[r2SCAN meta-GGA] Ca2Ir3InGa4 (space group P-4m2): formation energy from the elements = -0.56 eV atom⁻¹